Formula  Symmetry  Case  Functional  Remark  Result  experiment
germanium diselenide  I4̄2d, no. 122  -  GW (G₀W₀@PBEsol)  -  computed widest DOS gap near the Fermi level EF 2.431 eV; computed occupied-unoccupied gap 2.431 eV  GeSe2 (amorphous): optical gap 2.2 eV (optical absorption)
lanthanum boride (La₃B₄)  Immm, no. 71  (100) surface, 7.9 Å thick layer  AM05  doubtful: it includes the strain energy of another functional's geometry  surface energy per unit area 1.71 J/m²  -
In₂Al₃PAs₄  P1, no. 1  Si_P, 1/4 substitution  DFT-LDA  -  computed widest DOS gap near the Fermi level EF 0.899 eV; computed occupied-unoccupied gap 0.000 eV  -
HfPd6Ag  P4/mmm  Pt substituting for Pd (next to 4 Ag and 8 Pd), 1 in 24  r²SCAN  -  substitution energy 0.01 eV  -